DFT results

Crystal & Functional & Remark & Result \\
\hline
a-Zr$_{0.45}$Hf$_{0.36}$Mg$_{0.19}$O$_{1.81}$ & r2SCAN+rVV10 & a learned potential made the glass & average BEC of Hf 4.96 e; average BEC of Mg 2.19 e; average BEC of O -2.47 e; average BEC of Zr 5.03 e \\
a-Si$_{0.58}$Ca$_{0.42}$O$_{1.58}$ & r2SCAN+rVV10 & a learned potential made the glass & average BEC of Ca 2.35 e; average BEC of O -1.76 e; average BEC of Si 3.09 e \\
a-Hf$_{0.77}$Ti$_{0.23}$O$_2$ & r2SCAN+rVV10 & a learned potential made the glass & average BEC of Hf 5.14 e; average BEC of O -2.53 e; average BEC of Ti 4.83 e \\
a-Al$_{0.66}$Si$_{0.34}$O$_{1.67}$ & r2SCAN+rVV10 & a learned potential made the glass & average BEC of Al 2.77 e; average BEC of O -1.74 e; average BEC of Si 3.17 e \\